Simulation summary

With transition-state theory on optB88-vdW//r2SCAN+rVV10, we obtain for the reaction [C4H9S]* + Hf(NEtMe)4 → NEtMe* + [C4H9S]Hf(NEtMe)3 (Hf(NEtMe)4 = tetrakis(ethylmethylamido)hafnium) at a full inhibitor layer of butanethiol (bound by BuSH → C4H9S* + ½ H2; 6.1 per nm²), less one molecule per cell, on clean tungsten (110) surface (10 Pa gas pressure, 1.48 nm² cell) (remark: not checked against measurements; from a constrained structure, not a true saddle; the final products' energy is unknown; the reference layer relaxed to a lower form; with estimated vibrations) a log10 of the net rate per site in s⁻¹ at 150 °C, for this reaction in the absence of competing ones of -91.0, a log10 of the net rate per site in s⁻¹ at 250 °C, for this reaction in the absence of competing ones of -75.0 and a log10 of the net rate per site in s⁻¹ at 350 °C, for this reaction in the absence of competing ones of -64.1.

Calculations on the reaction Cu(dmap)2 → C10H23CuN2O2* + H* (by C-H scission; Cu(dmap)2 = bis(1-dimethylamino-2-propoxo)copper) on bare Ru(0001) (1.57 nm² cell, gas at 10 Pa) with transition-state theory on optB88-vdW//r2SCAN+rVV10 (remark: r2SCAN+rVV10 missed its lab check on sticking probabilities; assumes that the H is carried off; other bonds change too; the adsorbed molecule has a nearly broken bond) yield a log10 of the net rate per site in s⁻¹ at 150 °C, for this reaction in the absence of competing ones of 3.7, a log10 of the net rate per site in s⁻¹ at 250 °C, for this reaction in the absence of competing ones of 4.1, a log10 of the net rate per site in s⁻¹ at 350 °C, for this reaction in the absence of competing ones of 4.1 and a log10 of the net rate per site in s⁻¹ at 450 °C, for this reaction in the absence of competing ones of 4.1.